monoclinic HfO2 (P21/c), Cd on Hf's site, net spin 1 μB at charge -1 and 0 μB at charge -2 by DD-r²SCAN (remark: one charge is never the lowest (negative U); such barriers missed their lab check, and real ones can be far lower) -> height of the crossing point above the initial-state minimum in the configuration coordinate diagram, electron capture at q = -1 2.24 eV